crystal, system, functional, remark, result
Cl at the coincidence interface of Ru(0001) with β-Si3N4(0001), "one solute atom per 1.58 nm², matched at 25:3 surface cells, rotated by 30°, Si3N4 strained by 2.6% and 2.6%", PBEsol, "not checked against measurements; an idealized interface, with no sites tried inside the Si3N4", "E_seg at the most favorable segregation site, relative to a substitutional site in bulk Ru (negative if bound) -2.67 eV"
Ni at the coincidence interface of Ru(0001) with Ti-terminated TiN(111), "substituting for Ru 1.2 Å from the interface plane, one solute atom per 1.01 nm², matched at 16:13 surface cells, rotated by 13.9°, TiN strained by 0.3% and 0.3%", r²SCAN, "not checked against measurements; an idealized interface, with no sites tried inside the TiN", energy of the segregated solute minus that of the solute on a substitutional site in bulk Ru -0.58 eV
hcp Ru (112̄4)[11̄00] symmetric tilt grain boundary containing Zn, "substitutional at a Ru site 1.2 Å from the GB plane, one solute per 0.65 nm²", r²SCAN, this method missed its lab check, energy of the segregated solute minus that of the solute on a substitutional site in bulk Ru -0.53 eV
Cu at the coincidence interface of Ru(0001) with two sheets of graphene, "substituting for Ru 3.3 Å from the interface plane, one solute atom per 0.82 nm², matched at 13:16 surface cells, rotated by 13.9°, graphene strained by -1% and -1%", r2SCAN+rVV10, "not checked against measurements; an idealized interface, with no sites tried inside the graphene", energy of the segregated solute minus that of the solute on a substitutional site in bulk Ru 0.17 eV